DFT results

formula	case	method	remark	result
TiN(111), with a full layer of O in the places of the next N, and H on one O in three, carrying the product of Ru(chd)(CO)3 → Ru(chd)(CO)2* + CO	reaction Ru(chd)(CO)2* + H2 → Ru(chd)(CO)(H2)* + CO, 0.93 nm² cell	r2SCAN+rVV10	not checked against measurements; the ligand could probably leave far faster unaided; the saddle may be that of another motion	activation barrier (from the adsorbed state) 1.77 eV; transition-state energy (relative to the separated reactants) 1.66 eV; largest barrier from a minimum on the path itself 1.83 eV
bare a-Al2O3	reaction Ru(tmm)(CO)3 → RuC7H6O3* (in which its C bonds to the surface's O; Ru(tmm)(CO)3 = tricarbonyl(trimethylenemethane)ruthenium), 1.11 nm² supercell	ωB97M-V//r2SCAN+rVV10	r2SCAN+rVV10 missed its lab check on barriers; one patch of a glass that a learned potential made; the adsorbed molecule has a nearly broken bond	activation barrier (from the adsorbed state) 0.68 eV
Cu (111), bare	reaction Mo(PhEt)2 → MoC8H10* + C8H10* (Mo(PhEt)2 = bis(ethylbenzene)molybdenum), 1.48 nm² supercell	r2SCAN+rVV10	this method missed its lab check on barriers; crowded by its periodic images; the adsorbed molecule is an ion; the path was followed in a higher electronic state; the saddle may be that of another motion	activation barrier (from the adsorbed state) 1.45 eV
OCH3-functionalized α-cristobalite SiO2(101) (4.9 groups nm⁻²)	reaction MoOCl4 → MoOCl4* (with its Mo=O added across a bond of the surface's Si, which opens), 1.63 nm² supercell	rev-vdW-DF2//r2SCAN+rVV10	r2SCAN+rVV10 missed its lab check on barriers	activation barrier (from the adsorbed state) 2.93 eV; transition-state energy (relative to the separated reactants) 2.42 eV
OH-terminated wurtzite ZnO(0001) with a bridging hydroxyl density of 5.6 nm⁻²	reaction Mo(CO)6 → MoC6O6* (in which the surface's O-H bond parts), 1.08 nm² supercell	r2SCAN+rVV10	this method missed its lab check on barriers; the polar slab has an unscreened field	activation barrier (from the adsorbed state) 0.29 eV; transition-state energy (relative to the separated reactants) -0.30 eV
amorphous HfO2 surface with an OH density of 6.7 nm⁻²	reaction O-H* + SiMe2(nOct)(NMe2) → O-SiMe2(nOct)* + HNMe2 (SiMe2(nOct)(NMe2) = (dimethylamino)dimethyl(octyl)silane), 2.39 nm² supercell	r2SCAN+rVV10	this method missed its lab check on barriers; a lower path may exist; includes a rearrangement of the surface; one patch of a glass that a learned potential made	activation barrier (from the adsorbed state) 1.44 eV
bare Ru(0001)	reaction [C5H14NSi]* + Ru(dmpd)2 → dmpd* + [C5H14NSi]Ru(dmpd)* (Ru(dmpd)2 = bis(2,4-dimethylpentadienyl)ruthenium) at a full inhibitor layer of (dimethylamino)trimethylsilane (bound by SiMe3(NMe2) → SiC5H14N* + ½ H2; 1.9 per nm²), 1.57 nm² cell	r2SCAN+rVV10	not checked against measurements; from a constrained structure, not a true saddle	activation barrier (from the adsorbed state) 3.93 eV
Si(100)-(2×1), with one H on each dimer atom, carrying the product of Mo(MeCp)(CO)2(NO) → Mo(MeCp)(CO)(NO)* + CO	reaction MoH(MeCp)(CO)(NO)* + H2 → MoH2(CO)(NO)* + MeCpH, 1.18 nm² supercell	HSE06-D3(BJ)//r2SCAN+rVV10	not checked against measurements; a lower path may exist	activation barrier (from the adsorbed state) 1.59 eV; transition-state energy (relative to the separated reactants) 1.51 eV
Si0.5Ge0.5(100)-(2×1), with one Cl on each dimer atom	reaction Si3H8 → SiH(SiH3)2* + H*, 1.22 nm² cell	rev-vdW-DF2//r2SCAN+rVV10	r2SCAN+rVV10 missed its lab check on barriers; one random arrangement of the alloy	activation barrier (from the adsorbed state) 1.58 eV; transition-state energy (relative to the separated reactants) 1.27 eV
Co (0001), bare	reaction C4H7O* → C3H7* + CO* at a full inhibitor layer of butanal (bound by butanal → C4H7O* + ½ H2; 6.1 per nm²), 1.47 nm² supercell	optB88-vdW//r2SCAN+rVV10	r2SCAN+rVV10 missed its lab check on layers' densities and losses	activation barrier 1.17 eV
native-oxide model for ruthenium consisting of a disordered RuO2 layer on Ru(0001) with 3.8 OH per square nanometre	reaction C6H6N* + H2 → aniline + H* at a full inhibitor layer of aniline (bound by aniline + OH* → C6H6N* + H2O; 3.8 per nm²), 1.57 nm² supercell	RPBE//r2SCAN+rVV10	r2SCAN+rVV10 missed its lab check on layers' densities and losses; its electronic state is in doubt; one patch of a glass that a learned potential made	activation barrier (from the adsorbed state) 0.73 eV; transition-state energy (relative to the separated reactants) 0.88 eV; reaction energy (from the separated reactants to the adsorbed products) -0.70 eV; reaction energy (from the separated reactants to the separated products) -0.47 eV; desorption energy of the gaseous product 0.22 eV
tungsten (110) surface with an ordered (2×1) oxygen adlayer in three-fold hollows at half-monolayer coverage	reaction Ru(tmm)(CO)3 → Ru(CO)3* + tmm* (Ru(tmm)(CO)3 = tricarbonyl(trimethylenemethane)ruthenium), 1.13 nm² supercell	RPBE//r2SCAN+rVV10	r2SCAN+rVV10 missed its lab check on barriers; a bond of the adsorbed molecule is much longer than in the gas; a lower, reacted state exists; a structure isn't fully relaxed; the saddle covers only part of the step; the saddle may be that of another motion	activation barrier (from the adsorbed state) 0.77 eV
a-Si3N4 with an areal density of 4.3 per nm² for NH2 and 4.3 per nm² for NH	reaction C9H22NO3Si* → C9H20O3Si + NH2* at a full inhibitor layer of (3-aminopropyl)triethoxysilane (bound by APTES → SiC9H22NO3* + H*; 1.7 per nm²), 1.16 nm² supercell	r2SCAN+rVV10	this method missed its lab check on layers' densities and losses; its edge-sharing tetrahedra may be unusually reactive; one patch of a glass that a learned potential made; the slab has a lower form	activation barrier 2.90 eV; reaction energy (to the adsorbed products) 0.55 eV; reaction energy (to the separated products) 1.73 eV; desorption energy of the gaseous product 1.18 eV
hydroxylated monoclinic ZrO2(-111), with 4.5 bridging OH per nm², carrying the product of O-H* + Ru(cymene)(chd) → O-Ru(cymene)(chd·H)*	reaction Ru(cymene)(chd·H)* + H2 → RuH(cymene)* + chd·H2, 1.33 nm² supercell	rev-vdW-DF2//r2SCAN+rVV10	not checked against measurements; a lower path may exist	activation barrier (from the adsorbed state) 0.81 eV; transition-state energy (relative to the separated reactants) 0.72 eV
clean (001) surface of C54-TiSi2	reaction Hf(MeCp)2Me2 → C14H19Hf* + H* (by C-H scission; Hf(MeCp)2Me2 = dimethylbis(methylcyclopentadienyl)hafnium), 1.57 nm² supercell	rev-vdW-DF2//r2SCAN+rVV10	r2SCAN+rVV10 missed its lab check on barriers; includes a rearrangement of the surface; the slab has a lower form	activation barrier (from the adsorbed state) 0.76 eV
Mo (110), bare	reaction C6H13S* → C6H13* + S* at a full inhibitor layer of hexanethiol (bound by HexSH → C6H13S* + ½ H2; 5.9 per nm²), 1.54 nm² supercell	rev-vdW-DF2//r2SCAN+rVV10	r2SCAN+rVV10 missed its lab check on layers' densities and losses	activation barrier 0.68 eV